| compound | symmetry | method | density ρ [g/cc] | energy relative to competing phases [meV atom⁻¹] | energy of cohesion [eV per atom] | N(E_F) [per eV per atom] |
|---|---|---|---|---|---|---|
| LiTi2TaN4 | #51 | r²SCAN | 7.41 | 28 | 6.35 | 0.23 |